Calculated properties

- tetragonal ZnPb2O3 (space group P4/nmm), on the lattice of ZnSn2O3: rev-vdW-DF2 calculated E_gap 0.53 eV
- tetragonal Sn4ZnTe5 (space group I4/mmm): MACE-MPA-0 (machine-learned potential) bulk elastic modulus 37 GPa
- rhombohedral SnZnTe2 (space group R-3m), at 3 GPa: PBEsol change in cell volume -4.821 %
- orthorhombic ordered W0.75Mo0.25Se2 (space group Pmm2), +2% biaxial strain in the (010) plane: CHGNet 0.3.0+D3(BJ) (machine-learned potential) average volume per atom 20.5 Å³ per atom